DFT results

Task: estimate the r²SCAN+rVV10 result for SrGa₂Bi₂ in P2/m.
Answer: mean Bader charge (Sr) 1.39 e, mean Bader charge (Ga) 0.22 e and mean Bader charge (Bi) -0.92 e

Q: What does r²SCAN+rVV10 give for C₃₉H₃₂CuIOP₂ in P1?
A: The mean Bader charge (Cu) is 0.32 e, the mean Bader charge (H) is 0.05 e, the mean Bader charge (C) is -0.10 e, the mean Bader charge (P) is 1.81 e, the mean Bader charge (O) is -1.20 e and the mean Bader charge (I) is -0.57 e.

Q: What does DFT-r2SCAN give for BaPt4P6 in C2/c?
A: The mean Bader charge (Ba) is 1.34 e, the mean Bader charge (Pt) is -0.33 e and the mean Bader charge (P) is -0.01 e.

Q: What does DFT-r2SCAN give for Al2Si2O7 in C2/m?
A: The mean Bader charge (Al) is 2.60 e, the mean Bader charge (Si) is 3.35 e and the mean Bader charge (O) is -1.70 e.

Q: What does r²SCAN+rVV10 give for Rb₃Cd₂Br₃Cl₄ in Immm?
A: The mean Bader charge (Rb) is 0.88 e, the mean Bader charge (Cd) is 1.16 e, the mean Bader charge (Br) is -0.67 e and the mean Bader charge (Cl) is -0.74 e.

Task: estimate the DFT-r2SCAN result for Mg5Pt4Zn4 in I4/m.
Answer: mean Bader charge (Mg) 1.58 e, mean Bader charge (Pt) -2.22 e and mean Bader charge (Zn) 0.24 e

Q: What does DFT-r2SCAN give for Fe2RhAl3 in P4/mmm?
A: The mean Bader charge (Fe) is -1.38 e, the mean Bader charge (Rh) is -2.24 e and the mean Bader charge (Al) is 1.67 e.

Task: estimate the DFT-r2SCAN result for YBiHgO₄ in C2/m.
Answer: mean Bader charge (Y) 2.24 e, mean Bader charge (Bi) 1.97 e, mean Bader charge (Hg) 0.87 e and mean Bader charge (O) -1.27 e

Q: What does DFT-r2SCAN give for NbVMoFe in F4̄3m?
A: The mean Bader charge (Nb) is 0.62 e, the mean Bader charge (V) is 0.74 e, the mean Bader charge (Mo) is -0.77 e and the mean Bader charge (Fe) is -0.60 e.

Task: estimate the DFT-r2SCAN result for Rb2BaNb2O7 in C2/m.
Answer: mean Bader charge (Rb) 0.85 e, mean Bader charge (Ba) 1.59 e, mean Bader charge (Nb) 2.82 e and mean Bader charge (O) -1.28 e

Task: estimate the r²SCAN+rVV10 result for C16H16N2O5Zn in P-1.
Answer: mean Bader charge (N) -1.36 e, mean Bader charge (H) 0.15 e, mean Bader charge (Zn) 1.32 e, mean Bader charge (C) 0.33 e and mean Bader charge (O) -1.26 e

Q: What does DFT-r2SCAN give for CaGdNi₂Al₄ in Amm2?
A: The mean Bader charge (Ca) is 1.33 e, the mean Bader charge (Gd) is 1.40 e, the mean Bader charge (Ni) is -3.00 e and the mean Bader charge (Al) is 0.82 e.